Computed values

NiCp adsorbed on Al/Ni-terminated NiAl(110) precovered with 3.7 I per nm², 1.64 nm² cell by RPBE//rev-vdW-DF2 (remark: the same calculation in rev-vdW-DF2 missed its lab check on clean surfaces; the clean surface's cell may differ in width) => weakening of adsorption relative to the clean surface (positive if weaker) 0.02 eV
Si(100)-(2×1), with one OH and one H on each dimer, and every OH on the same side of the row, N atom (in C11H24N3Zr; bonded to H, 2 C and Zr) of reacted ZrCp(NMe2)3 (turned into C11H24N3Zr (with H from the slab, on O)), coverage 0.85 per nm² by r2SCAN ΔSCF on r2SCAN+rVV10 geometries (remark: not checked against measurements; other products may be lower) => N 1s BE shift vs. N bonded to 2 C and Zr in ZrCp(NMe2)3(g) 2.11 eV, initial-state part of the N 1s shift (relative to N bonded to 2 C and Zr in gaseous ZrCp(NMe2)3) 2.57 eV, final-state (screening) part of the N 1s shift (relative to N bonded to 2 C and Zr in gaseous ZrCp(NMe2)3) -0.46 eV
Cl + Sb system (two neutral atoms in free space), lowest electronic state found, interaction energy divided by the bare nuclear Coulomb repulsion by scalar-relativistic r2SCAN (remark: not checked against measurements) => screening function Φ(R = 0.6 Å) 0.0448, screening function Φ(R = 0.7 Å) 0.0312, screening function Φ(R = 0.8 Å) 0.0218, screening function Φ(R = 0.9 Å) 0.0158, screening function Φ(R = 1 Å) 0.0117, screening function Φ(R = 1.1 Å) 0.00868
amorphous Ta2O5 with 4.7 OH per nm², reaction C3H9OSi* + H2O → C3H10OSi + OH* at a full inhibitor layer of (dimethylamino)trimethylsilane (bound by SiMe3(NMe2) + H* → SiC3H9* + C2H7N; 3.9 per nm²), 1.27 nm² cell, gas at 10 Pa by transition-state theory on r2SCAN+rVV10 (remark: this method missed its lab check on layers' densities and losses; one patch of a glass that a learned potential made; the slab has a lower form) => log10 k<sub>des</sub> (k<sub>des</sub> in s⁻¹) for the gaseous product at 250 °C 10.6, log10 of the fraction of impinging molecules that react at 250 °C -4.6